We ran r2SCAN on the (001) surface of La9Ni5O19 (Pmma) and found that its γ_surf is 1.11 J/m².

We ran r2SCAN+rVV10 on the platinum telluride Pt2Te3 (R-3m) and found that its mass density is 10.70 g/cm³, its energy above the convex hull of competing phases is -2 meV per atom, its atomisation energy per atom is 4.37 eV/atom and its N(E_F) is 0.26 per eV per atom.

We ran r2SCAN on the (211) facet of L21 Co2VAl and found that its work function Φ is 4.12 eV.

We ran r2SCAN on the calcium aluminum phosphide CaAl2P2 (P6_3/mmc) and found that its mass density is 2.43 g/cm³, its energy above the convex hull of competing phases is 26 meV per atom and its atomisation energy per atom is 4.11 eV/atom.

When the sodium indium oxide NaInO (C2/m) is calculated with optB86b-vdW, the volume is 17.6 Å^3/atom.

When the barium scandium fluoride Ba3Sc2F12 (P4/mbm) is calculated with HSE06, the calculated band gap is 8.61 eV.

When Ni4Cu5 intermetallic (I4/mmm) is calculated with r2SCAN, the maximum on-site magnetic moment is 0.50 μ_B, the magnetization is 0.00 T, the magnitude of the spin polarization at the Fermi level is 0.00 % and the magnetic energy difference ΔE = E_other − E_FM (lowest-energy other order) is -5 meV per magnetic atom.

We ran r2SCAN on Mg2Zr intermetallic (I4/mmm) and found that its maximum on-site magnetic moment is 0.49 μ_B, its magnetization is 0.00 T, its magnitude of the spin polarization at the Fermi level is 0.00 % and its magnetic energy difference ΔE = E_other − E_FM (lowest-energy other order) is -8 meV per magnetic atom.

We ran r2SCAN+U+rVV10 on NiSeO4 (Cmcm) and found that its maximum on-site magnetic moment is 1.71 μ_B, its magnetization is 0.00 T and its magnetic energy difference ΔE = E_other − E_FM (lowest-energy other order) is -13 meV per magnetic atom.

We ran r2SCAN on the (100) facet of SrNi4Sn2 intermetallic (I4/mcm) (treated as non-magnetic) and found that its γ_surf is 1.12 J/m².

When the (101) facet of yttrium copper gold antimonide Y4Cu2AuSb8 (I-42m) is calculated with r2SCAN (remark: on (101), O next to Y, H to Sb and Y), the kinetic barrier to dissociation of surface-bound H2O with the r2SCAN meta-GGA is 0.78 eV and the r2SCAN transition-state energy for H2O dissociation is -0.227 eV.

We ran r2SCAN on the (112) facet of tantalum germanide Ta5Ge3 (I4/mcm) and found that its γ_surf is 1.96 J/m².